- T′-La₂CuO₄: the spin-polarised Bethe-Salpeter equation (on G0W0's levels from HSE06) energy of the lowest d-d exciton by the Bethe-Salpeter equation 2.09 eV
- tetragonal MgBeO₂ [I-42d]: DD-RSH-CAM calculated band gap 8.6 eV
- rhombohedral ordered Ga₀.₂Al₀.₈N [R3m]: r²SCAN, from the elastic constants longitudinal sound speed of a polycrystal 9.88 km/s, shear sound speed of a polycrystal 5.74 km/s, Debye temperature from the elastic constants 846 K
- monoclinic Ca₂IrNbO₆ [P2₁/c]: DFT (r2SCAN) shear modulus 80 GPa, Young's modulus 210 GPa
- tetragonal HfTa₄As₅ [I4₁]: r²SCAN, with independent particles film's extinction coefficient k at 193 nm 2.66, film's refractive index n at 193 nm 2.36, thickness for an optical density of 3 at 193 nm 39 nm
- hexagonal LiScMo₃O₈ [P6₃mc]: r²SCAN+U bulk modulus 172 GPa
- SrTa2O6 [P4/mmm]: G₀W₀@r²SCAN complexity factor of the electrons by G0W0 2.1, electron mass by G0W0, in the lightest direction 0.30 mₑ, electron mass by G0W0, in the heaviest direction 6.23 mₑ, assured complexity factor of the electrons by G0W0 2.1, assured density-of-states mass of the electrons by G0W0 0.72 mₑ
- monoclinic AgAs₂ [P2₁/c]: DFT (r2SCAN) bulk modulus 56 GPa